Calculated properties

Q: What does GGA-PBEsol give for Ba2RuCdO6 in Fm-3m?
A: The density of states N(E) averaged over approximately E<sub>F</sub> ± 0.2 eV is 0.527 states/eV per atom, the spin polarisation near the Fermi level is 95.72 %, the G<sub>VRH</sub> is 51.60 GPa, the Hill Young's modulus E<sub>H</sub> is 136.9 GPa, the second-order elastic constant C<sub>11</sub> is 216.6 GPa and the second-order elastic constant C<sub>12</sub> is 88.68 GPa.

Task: estimate the GGA-PBEsol result for CaCu<sub>3</sub>Si<sub>2</sub> in P6/mmm.
Answer: density of states N(E) averaged over approximately E<sub>F</sub> ± 0.2 eV 0.366 states/eV per atom

Q: What does AM05 give for AuCrPPt<sub>4</sub> in P4/mmm?
A: The density of states N(E) averaged over approximately E<sub>F</sub> ± 0.2 eV is 0.742 states/eV per atom, the spin polarisation near the Fermi level is 65.48 % and the maximum local spin moment is 3.240 μ_B.

Q: What does GGA-PBEsol give for AlRh<sub>7</sub> in Fm-3m?
A: The density of states N(E) averaged over approximately E<sub>F</sub> ± 0.2 eV is 0.956 states/eV per atom, the G<sub>VRH</sub> is 152.7 GPa, the Hill Young's modulus E<sub>H</sub> is 386.4 GPa, the second-order elastic constant C<sub>11</sub> is 413.0 GPa, the second-order elastic constant C<sub>12</sub> is 205.2 GPa and the second-order elastic constant C<sub>44</sub> is 197.6 GPa.

Q: What does LDA (VWN) give for Hf4BC3 in Pm-3m?
A: The density of states N(E) averaged over approximately E<sub>F</sub> ± 0.2 eV is 0.257 states/eV per atom.

Q: What does DFT-LDA give for V4TiC5 in R-3m (at 6 GPa)?
A: The density of states N(E) averaged over approximately E<sub>F</sub> ± 0.2 eV is 0.423 states/eV per atom.

Task: estimate the r2SCAN+D3(BJ)-ATM result for AlV<sub>2</sub> in Cmcm.
Answer: density of states N(E) averaged over approximately E<sub>F</sub> ± 0.2 eV 0.806 states/eV per atom

Task: estimate the MS0 result for GaB4P5 in R3m (-1.5% biaxial strain in the (0001) plane, other dimensions held).
Answer: density of states N(E) averaged over approximately E<sub>F</sub> ± 0.2 eV 0.080 states/eV per atom

Q: What does GGA-PBEsol give for CeInLi<sub>2</sub> in P4/mmm?
A: The density of states N(E) averaged over approximately E<sub>F</sub> ± 0.2 eV is 1.506 states/eV per atom, the average Fermi velocity is 2.087 10⁵ m/s, the G<sub>VRH</sub> is 26.08 GPa, the Hill Young's modulus E<sub>H</sub> is 62.07 GPa, the second-order elastic constant C<sub>11</sub> is 83.45 GPa and the second-order elastic constant C<sub>12</sub> is 5.41 GPa.

Q: What does TPSS give for Co<sub>3</sub>Ni in P-6m2?
A: The density of states N(E) averaged over approximately E<sub>F</sub> ± 0.2 eV is 0.892 states/eV per atom, the average Fermi velocity is 3.216 10⁵ m/s, the spin polarisation near the Fermi level is -68.50 % and the maximum local spin moment is 1.747 μ_B.

Task: estimate the r2SCAN+SOC result for Mn<sub>4</sub>NiTa<sub>5</sub> in P4/mmm (+2% (001) biaxial strain).
Answer: density of states N(E) averaged over approximately E<sub>F</sub> ± 0.2 eV 0.585 states/eV per atom

Task: estimate the MS0 result for BaRh<sub>3</sub>Sn<sub>2</sub> in P6/mmm (-3% (11-20) biaxial strain) (remark: doubtful).
Answer: density of states N(E) averaged over approximately E<sub>F</sub> ± 0.2 eV 0.288 states/eV per atom

Q: What does HSE give for CoCu<sub>2</sub>Ti<sub>4</sub> in R-3m?
A: The density of states N(E) averaged over approximately E<sub>F</sub> ± 0.2 eV is 0.523 states/eV per atom.

Task: estimate the HISS result for CoCu<sub>3</sub>Ni<sub>4</sub> in P2/m (under biaxial strain of +2% in the (001) plane, other dimensions fixed) (remark: doubtful: the cells may be in different spin or electronic states, so their differences needn't come from the stated change).
Answer: density of states N(E) averaged over approximately E<sub>F</sub> ± 0.2 eV 0.247 states/eV per atom, spin polarisation near the Fermi level -15.51 %, maximum local spin moment 2.229 μ_B, strain energy per atom 0.007 meV per atom and average in-plane normal stress (+ tensile, − compressive) 3.313 GPa

Task: estimate the MGGAC result for Y8Pd in P-62m.
Answer: density of states N(E) averaged over approximately E<sub>F</sub> ± 0.2 eV 1.117 states/eV per atom

Task: estimate the r²SCAN result for Ti2Cu3 in I4/mmm (-1% biaxial strain in the (001) plane).
Answer: density of states N(E) averaged over approximately E<sub>F</sub> ± 0.2 eV 0.539 states/eV per atom, spin polarisation near the Fermi level -19.18 % and maximum local spin moment 0.526 μ_B

Q: What does HSE give for Au<sub>3</sub>Ni<sub>2</sub>Sr in P6/mmm (remark: doubtful: the cells may be in different spin or electronic states, so their differences needn't come from the stated change)?
A: The density of states N(E) averaged over approximately E<sub>F</sub> ± 0.2 eV is 0.480 states/eV per atom.

Q: What does DFT-LDA give for Ag<sub>2</sub>Au in P-3m1?
A: The density of states N(E) averaged over approximately E<sub>F</sub> ± 0.2 eV is 0.275 states/eV per atom and the average Fermi velocity is 12.82 10⁵ m/s.

Q: What does GFN1-xTB (tight binding) give for C<sub>4</sub>Si<sub>3</sub>Ta in Amm2 (at a pressure of 3 GPa)?
A: The density of states N(E) averaged over approximately E<sub>F</sub> ± 0.2 eV is 0.517 states/eV per atom.

Q: What does mBEEF give for rutile O<sub>2</sub>V (sheared by +0.75% between the [110] and [001] axes)?
A: The density of states N(E) averaged over approximately E<sub>F</sub> ± 0.2 eV is 0.446 states/eV per atom, the spin polarisation near the Fermi level is 100 % and the maximum local spin moment is 1.186 μ_B.

Task: estimate the HSE result for Fe<sub>6</sub>Mn in C2/m (+2% axial strain in the [010] direction) (remark: not the ground state; doubtful: it relaxed to a cell whose proportions differ from the given one's by over 8%).
Answer: density of states N(E) averaged over approximately E<sub>F</sub> ± 0.2 eV 0.402 states/eV per atom, spin polarisation near the Fermi level -47.63 %, maximum local spin moment 3.984 μ_B, strain energy per atom 4.495 meV per atom and uniaxial stress (tension positive) 5.037 GPa

Task: estimate the r²SCAN result for Al<sub>4</sub>CoIr<sub>2</sub>Ni in P4mm.
Answer: density of states N(E) averaged over approximately E<sub>F</sub> ± 0.2 eV 0.250 states/eV per atom, spin polarisation near the Fermi level 22.10 % and maximum local spin moment 0.901 μ_B

Task: estimate the v2-sregTM result for MgPdPt<sub>4</sub>Sb in P4/mmm (under biaxial strain of +1.5% in the (001) plane, other dimensions fixed).
Answer: density of states N(E) averaged over approximately E<sub>F</sub> ± 0.2 eV 0.388 states/eV per atom

Task: estimate the GGA-PBEsol result for Pd<sub>2</sub>TiZr in P4/mmm (-1.5% (001) biaxial strain).
Answer: density of states N(E) averaged over approximately E<sub>F</sub> ± 0.2 eV 1.013 states/eV per atom, average Fermi velocity 3.484 10⁵ m/s, strain energy per atom 2.864 meV per atom and average in-plane normal stress (+ tensile, − compressive) -1.408 GPa